Crystal; Case; Method; Remark; Shift of the vacuum level by the adsorbate (relative to the adsorbate-free surface) [eV]
α-cristobalite SiO2(101) with 4.9 NH2 per nm²; intact adsorbed HfCl4, coverage 0.61 per nm²; r2SCAN on r2SCAN+rVV10 geometries; "one of several forms of this termination; the surface is metastable, as it has a lower form"; 1.17
bare, unpassivated (001) surface of the monoclinic polymorph of HfO2; reacted SiH(NMe2)3 (split into C4H13N2Si (on Hf and O) and C2H6N (on Hf)), coverage 0.95 per nm²; r2SCAN on r2SCAN+rVV10 geometries; "the surface is metastable, as it has a lower form; other products may be lower"; -1.02